Within DFT-LDA, magnesium and hafnium co-doped GaN, hexagonal BN-like polymorph with planarity enforced, 12.5% and 12.5% of cation sites respectively (stress-free, Ga36Mg6Hf6N48 SQS supercell, one configuration) (remark: not checked against measurements) is found to have an energy relative to the wurtzite phase of 266.8 meV per formula unit.
Within PBE0-D3(BJ), the gas-phase reaction MoO2Cl2(NMe3) → MoO2Cl2 + NMe3 (remark: this method missed its lab check) is found to have a bond dissociation enthalpy at 298 K of 81.5 kJ/mol and a reaction entropy at 298 K and 1 bar of 178 J/(mol K).